[rev-vdW-DF2] hydroxylated α-cristobalite SiO2(101) (single silanols, 4.9 OH/nm²), band of the antisymmetric C-H stretch of CH3 bonded to C (2 modes per cell) at the reacting site after the step O-H* + Si(nPr)Cl3 → O-Si(nPr)Cl2* + HCl, cell covering 1.6 square nanometres (remark: the product may have lower forms): average length of the stretching bonds = 1.102 Å
[DFT (PBEsol)] H/Si(110) (H-capped everywhere but the reacting site), band of the antisymmetric B-H stretch of BH2 bonded to Si (one mode per cell) at the reacting site after the step BH3(g) → BH2* + H* (at two bonded surface atoms (bare Si and bare Si)), cell covering 1.3 square nanometres (remark: the product may have lower forms): average length of the stretching bonds = 1.204 Å